Computed values

According to PBE+D3(BJ), Se7 Ta2 Te1 W2 (P1, triclinic) (remark: doubtful: it relaxed to a cell whose proportions differ from the given one's by over 8%) has an electronic density of states near the Fermi level (within about 0.4 eV) of 0.497 states/eV per atom.
According to DFT-PBEsol, Si3 Sr5 (I4/mcm, tetragonal) (+1.5% biaxial (001) strain at constant perpendicular cell length) (remark: doubtful) has an electronic density of states near the Fermi level (within about 0.4 eV) of 0.495 states/eV per atom.
According to DFT-r2SCAN, Al4 C4 Zr1 (P3̄m1, trigonal) (under an applied pressure of 16 GPa) has an electronic density of states near the Fermi level (within about 0.4 eV) of 0.107 states/eV per atom.
At the optB86b-vdW level, Mo1 N7 W6 (P6̄m2, hexagonal) (+3% biaxial (112̄0) strain at constant perpendicular cell length) shows an electronic density of states near the Fermi level (within about 0.4 eV) of 0.567 states/eV per atom.